## amorphous SiO2 with 4.1 OH per nm², N atom (in C6H14NSi; bonded to 2 C and Si; accepting an H bond from O) of the adsorbed product of the step O-H* + SiMe3(NC4H8) → O-SiMe2(NC4H8)* + CH4, coverage 0.69 per nm²
r2SCAN+rVV10 results
remark: one small patch, and a learned potential made the glass; the surface is metastable, as it has a lower form; the product may have lower forms
shortest bond length N-C: 1.49 Å
longest bond length N-C: 1.50 Å
bond length N-Si: 1.76 Å
hydrogen-bond length from H to its acceptor (accepted from O): 1.60 Å
height above the adsorbate-free surface's top heavy atom: 0.3 Å